Q: What does PBE give for a (110) slab of Ga2Al2PN3 (space group Fmm2) (9.5 Å slab)?
A: The EA is 3.54 eV.